1. 4H-SiC, molybdenum interstitial, 4H polytype, charge +1, spin 1/2, about C3v symmetry, nucleus: Mo with 6 Si at 2.19 to 2.57 Å and 6 C at 2.19 to 2.31 Å, part of the defect and with the most spin: HSE atomic spin population (Voronoi partitioning) 0.603 electrons, s contribution to the site's PAW-sphere spin magnetisation 0.002 electrons, l = 1 component of the spin population in the atom's PAW sphere 0.001 electrons, d-orbital spin population in the atom's PAW sphere 0.517 electrons
2. baddeleyite-type HfO₂, aluminum incorporated on the hafnium sublattice adjacent to tungsten incorporated on the hafnium sublattice, charge -1, spin 1, about C1 symmetry, nucleus: Al with 6 O at 1.85 to 2.12 Å, part of the defect, 3.35 Å from the atom with the most spin: r2SCAN on HSE06 geometries atomic spin population (Voronoi partitioning) 0.009 electrons